Calculated properties

| Crystal | Symmetry | Functional | Shear modulus [GPa] | Young's modulus [GPa] |
|---|---|---|---|---|
| CaBePF | R-3m | DFT (r2SCAN) | 58 | 142 |
| CaHf2B6 | P6/mmm | DFT (r2SCAN) | 193 | 439 |
| RbNa11Rh6F36 | P3 | DFT (r2SCAN) | 18 | 45 |
| Ba8Hf6O19 | P4/mmm | DFT (r2SCAN) | 79 | 194 |
| SiPoO4 | I41/amd | DFT (r2SCAN) | 67 | 178 |
| Hf5Ir2Cu3AlSn4 | Imm2 | DFT (r2SCAN) | 72 | 184 |
| Ta2NiOs2Rh | Pmma | DFT-PBEsol | 130 | 342 |
| Er2Mg11Si | P4/nmm | DFT (r2SCAN) | 21 | 56 |
| AgIn26As26I | R3m | DFT-PBEsol | 25 | 64 |
| LiCuO2 | C2/m | r2SCAN+U+rVV10 | 49 | 123 |
| InAl2As3 | Cmc21 | r2SCAN+rVV10 | 38 | 96 |
| PaPt3 | P63/mmc | DFT (r2SCAN) | 62 | 169 |
| Mg2GaSbO6 | R3 | r2SCAN+rVV10 | 94 | 238 |
| Pd6Zn2B | Fm-3m | DFT (r2SCAN) | 51 | 138 |
| Cu2Nb4O11 | P1 | DFT (r2SCAN) | 69 | 178 |
| Cs4Fe5Ge7O24 | P-1 | r2SCAN+U | 16 | 43 |